Zn₂Ni₂Ca in I4/mmm was studied in PET-OMat-S (machine-learned potential), where its arithmetic mean of the Voigt and Reuss shear moduli equals 26.10 GPa, its Hill-averaged Young's modulus equals 70.68 GPa, its C11 equals 112.2 GPa, its C12 equals 47.85 GPa, its C13 equals 75.03 GPa and its C33 equals 116.2 GPa.

Hg2SnSiAs4 in I-42m was studied in SevenNet-0 (machine-learned potential), where its arithmetic mean of the Voigt and Reuss shear moduli equals 12.30 GPa, its Hill-averaged Young's modulus equals 34.02 GPa, its C11 equals 59.30 GPa, its C12 equals 42.19 GPa, its C13 equals 42.54 GPa and its C33 equals 62.71 GPa.

MgZn2Cd4O7 in Imm2 was studied in MACE-MPA-0 (machine-learned potential), where its arithmetic mean of the Voigt and Reuss shear moduli equals 26.21 GPa, its Hill-averaged Young's modulus equals 72.48 GPa, its largest normal-mode wavenumber at the simulation cell's Brillouin-zone center equals 504.3 cm^-1, its energy relative to the composition-weighted average of MgZn₆O₇ and MgCd₆O₇ in their Imm2 forms equals 7.005 meV/atom, its ν (Hill average) equals 0.383 and its v_L (polycrystal) equals 4.904 km s⁻¹.

Within PET-OMAD-S (machine-learned potential), Ga₂Zn₃Pd₃Ba₃Si in Cm is found to have an arithmetic mean of the Voigt and Reuss shear moduli of 19.62 GPa, a Hill-averaged Young's modulus of 52.12 GPa, a largest normal-mode wavenumber at the simulation cell's Brillouin-zone center of 303.6 cm^-1, an energy relative to the composition-weighted average of BaPdZnGa and BaPdZnSi in their R3m forms of -0.791 meV/atom, a ν (Hill average) of 0.328 and a v_L (polycrystal) of 3.450 km s⁻¹.

Within EAM (force field), Ta5Mo in P-3m1 is found to have an arithmetic mean of the Voigt and Reuss shear moduli of 75.11 GPa, a Hill-averaged Young's modulus of 200.6 GPa, a C11 of 312.4 GPa, a C12 of 154.6 GPa, a C13 of 142.2 GPa and a C33 of 321.6 GPa.

Ag₅Ca in F4̄3m was studied in PET-OMAD-S (machine-learned potential), where its arithmetic mean of the Voigt and Reuss shear moduli equals 28.71 GPa, its Hill-averaged Young's modulus equals 76.89 GPa, its C11 equals 108.1 GPa, its C12 equals 65.44 GPa, its C44 equals 35.00 GPa and its largest normal-mode wavenumber at the simulation cell's Brillouin-zone center equals 248.9 cm^-1.

VTaNb₂C₂ in Cm was studied in PET-OMat-S (machine-learned potential), where its arithmetic mean of the Voigt and Reuss shear moduli equals 88.12 GPa, its Hill-averaged Young's modulus equals 232.7 GPa, its ν (Hill average) equals 0.320, its v_L (polycrystal) equals 6.050 km s⁻¹, its transverse acoustic velocity v_T in polycrystalline form equals 3.113 km s⁻¹ and its Debye temperature from elastic wave velocities equals 436.5 K.

Within DFT-PBEsol, PbSrS₂ in P4/mmm is found to have an arithmetic mean of the Voigt and Reuss shear moduli of 31.25 GPa, a Hill-averaged Young's modulus of 79.26 GPa, a largest normal-mode wavenumber at the simulation cell's Brillouin-zone center of 215.8 cm^-1, a ν (Hill average) of 0.268, a v_L (polycrystal) of 4.162 km s⁻¹ and a transverse acoustic velocity v_T in polycrystalline form of 2.342 km s⁻¹.

Within PET-OMAD-S (machine-learned potential), MoTi₄ in C2/m is found to have an arithmetic mean of the Voigt and Reuss shear moduli of 41.84 GPa, a Hill-averaged Young's modulus of 112.3 GPa, a ν (Hill average) of 0.343, a v_L (polycrystal) of 5.427 km s⁻¹, a transverse acoustic velocity v_T in polycrystalline form of 2.655 km s⁻¹ and a Debye temperature from elastic wave velocities of 351.8 K. In the lab, Ti0.8Mo0.2 (alloy, bcc (β), Im-3m) shows a Debye temperature of 305 K (calorimetric, low-temperature specific heat).

Zn₂CdMg₃O₆ in P3m1 was studied in PET-MAD-S 1.6+D3(BJ) (machine-learned potential), where its arithmetic mean of the Voigt and Reuss shear moduli equals 34.88 GPa, its Hill-averaged Young's modulus equals 95.85 GPa, its C11 equals 180.7 GPa, its C12 equals 104.5 GPa, its C13 equals 99.24 GPa and its C33 equals 175.3 GPa.

Within PET-OMat-S (machine-learned potential), ordered AlP₀.₄As₀.₆ in I4̄m2 is found to have an arithmetic mean of the Voigt and Reuss shear moduli of 41.74 GPa, a Hill-averaged Young's modulus of 105.1 GPa, a C11 of 136.4 GPa, a C12 of 28.26 GPa, a C13 of 53.70 GPa and a C33 of 111.0 GPa.

Within DFT-PBEsol, ThCs₂Br₆ in P3̄m1 is found to have an arithmetic mean of the Voigt and Reuss shear moduli of 5.24 GPa, a Hill-averaged Young's modulus of 13.67 GPa, a C11 of 22.97 GPa, a C12 of 8.30 GPa, a C13 of 6.33 GPa and a C33 of 18.25 GPa.

Within DFT-PBEsol, AlIrOsHf in F4̄3m is found to have an arithmetic mean of the Voigt and Reuss shear moduli of 129.4 GPa, a Hill-averaged Young's modulus of 329.7 GPa, a C11 of 410.4 GPa, a C12 of 158.9 GPa and a C44 of 131.9 GPa.

K₆OPo₂ in P3̄m1 was studied in PET-MAD-S 1.6 (machine-learned potential), where its arithmetic mean of the Voigt and Reuss shear moduli equals 10.92 GPa, its Hill-averaged Young's modulus equals 26.96 GPa, its C11 equals 35.33 GPa, its C12 equals 6.61 GPa, its C13 equals 10.10 GPa and its C33 equals 28.09 GPa.

Al₃PtTa₂ in R3̄m was studied in MACE-MPA-0 (machine-learned potential), where its arithmetic mean of the Voigt and Reuss shear moduli equals 100.1 GPa, its Hill-averaged Young's modulus equals 259.0 GPa, its C11 equals 344.1 GPa, its C12 equals 152.2 GPa, its C13 equals 130.5 GPa and its C33 equals 365.9 GPa.

CuSiAsSe in R3m was studied in SevenNet-0 (machine-learned potential), where its arithmetic mean of the Voigt and Reuss shear moduli equals 14.52 GPa, its Hill-averaged Young's modulus equals 40.49 GPa, its C11 equals 87.72 GPa, its C12 equals 55.25 GPa, its C13 equals 47.89 GPa and its C33 equals 94.96 GPa.

Within PET-OMAD-S (machine-learned potential), ordered MgS₀.₂Te₀.₈ in Imm2 is found to have an arithmetic mean of the Voigt and Reuss shear moduli of 12.54 GPa, a Hill-averaged Young's modulus of 33.86 GPa, a ν (Hill average) of 0.350, a v_L (polycrystal) of 3.900 km s⁻¹, a transverse acoustic velocity v_T in polycrystalline form of 1.871 km s⁻¹ and a Debye temperature from elastic wave velocities of 199.8 K.

Within PET-OMat-S (machine-learned potential), InPd₆Ta in P4/mmm is found to have an arithmetic mean of the Voigt and Reuss shear moduli of 74.09 GPa, a Hill-averaged Young's modulus of 193.6 GPa, a C11 of 248.6 GPa, a C12 of 127.3 GPa, a C13 of 129.7 GPa and a C33 of 231.1 GPa.

BaCa3P4As4 in Cm was studied in DFT-r2SCAN, where its arithmetic mean of the Voigt and Reuss shear moduli equals 26.54 GPa, its Hill-averaged Young's modulus equals 67.69 GPa, its largest normal-mode wavenumber at the simulation cell's Brillouin-zone center equals 388.6 cm^-1, its energy relative to the composition-weighted average of BaPAs and CaPAs in their P21/m forms equals 33.76 meV/atom, its ν (Hill average) equals 0.275 and its v_L (polycrystal) equals 4.625 km s⁻¹.

ordered Ba₀.₂Sr₀.₄Ca₀.₄O in C2/m was studied in DFT-PBEsol, where its arithmetic mean of the Voigt and Reuss shear moduli equals 56.41 GPa, its Hill-averaged Young's modulus equals 141.0 GPa, its largest normal-mode wavenumber at the simulation cell's Brillouin-zone center equals 439.7 cm^-1, its energy relative to the composition-weighted average of BaSr₄O₅ and BaCa₄O₅ in their C2/m forms equals 13.70 meV/atom, its ν (Hill average) equals 0.250 and its v_L (polycrystal) equals 5.918 km s⁻¹.

Hf2RuPd in Fm-3m was studied in PET-OMAD-S (machine-learned potential), where its arithmetic mean of the Voigt and Reuss shear moduli equals 37.09 GPa, its Hill-averaged Young's modulus equals 103.8 GPa, its C11 equals 197.7 GPa, its C12 equals 161.1 GPa, its C44 equals 59.37 GPa and its ν (Hill average) equals 0.400.

Al₂NiPtTi₂ in P6̄m2 was studied in EAM (force field), where its arithmetic mean of the Voigt and Reuss shear moduli equals 21.32 GPa, its Hill-averaged Young's modulus equals 59.72 GPa, its C11 equals 135.0 GPa, its C12 equals 93.47 GPa, its C13 equals 61.69 GPa and its C33 equals 203.5 GPa.

Within PET-OMat-S (machine-learned potential), Nb₃W₄ in I4/mmm is found to have an arithmetic mean of the Voigt and Reuss shear moduli of 71.89 GPa, a Hill-averaged Young's modulus of 195.7 GPa, a C11 of 364.4 GPa, a C12 of 173.8 GPa, a C13 of 170.4 GPa and a C33 of 358.1 GPa.

Cu₂LaSi₂ in Fmmm was studied in PET-OMAD-S (machine-learned potential), where its arithmetic mean of the Voigt and Reuss shear moduli equals 63.66 GPa, its Hill-averaged Young's modulus equals 159.0 GPa, its largest normal-mode wavenumber at the simulation cell's Brillouin-zone center equals 374.4 cm^-1, its ν (Hill average) equals 0.249, its v_L (polycrystal) equals 5.423 km s⁻¹ and its transverse acoustic velocity v_T in polycrystalline form equals 3.135 km s⁻¹.